Calculated properties

- BaHfBi2O8 [C2/m]: MACE-MPA-0 (machine-learned potential) bulk modulus B0 50 GPa